Simulation summary

rev-vdW-DF2 gives the adsorption system BOC(CF3)(CHC(CF3)(O)) on rhodium (211) a longest C-F bond length within the adsorbate of 1.36 Å.
rev-vdW-DF2 predicts that Ir(CF3C(O)CC(CF3)O) on the Ir(211) surface has a longest C-F bond length within the adsorbate of 1.35 Å.